Calculations on the reaction BF2* → BF* + F* on Mo(321) precovered with 23.4 B per nm² (1.11 nm² cell) with optB88-vdW//rev-vdW-DF2 (remark: the same calculation in rev-vdW-DF2 missed its lab check on clean surfaces' barriers; the layer has a lower arrangement that the search missed; the barrier may be too high, as the path starts above the reactants' lowest state; the surface itself rearranges; the layer rearranges into a lower form than its reference) yield an intrinsic activation energy of the surface step, from the adsorbed reactant of 1.18 eV and a change in transition-state energy from the clean surface, with both energies relative to the gas of 0.86 eV.

With RPBE//rev-vdW-DF2, we obtain for the reaction RuCp2* → Ru(cyclo[CCHCHCHCH])(Cp)* + H* on Ru(0001) precovered with 1.3 (Cp) per nm² (1.59 nm² cell) (remark: the reactant is unbound in this method, so this means little) an intrinsic activation energy of the surface step, from the adsorbed reactant of 0.75 eV.